With r2SCAN with spin–orbit coupling, we obtain for Sr2GaAlTe5 (Cmc21) a valence spin splitting of 0.00 meV, a valence spin splitting coefficient α of 0.07 eV Å, a conduction spin splitting of 14 meV and a conduction spin splitting coefficient α of 0.66 eV Å.